Compound  Space group  System  Functional  Remark  Formation energy [eV]
LiNbO2  P6_3/mmc  neutral point defect O_i, 32-atom simulation cell, with respect to the elemental phases  MACE-MPA-0+D3(BJ) (machine-learned potential)  -  0.4
CrB-type NiB  -  neutral point defect V_B, supercell size: 24 atoms, chemical potential limit: B-rich  DFT (PBEsol)  -  0.3
MgAl3B8  Pmmm  neutral point defect V_Al (site 1 of 2), 48-atom simulation cell, with respect to the elemental phases  DFT (PBEsol)  doubtful  1.0
TaMoS3Te  P3m1  neutral point defect V_Te, 24-atom simulation cell, with respect to the elemental phases  r2SCAN+D3(BJ)  -  2.2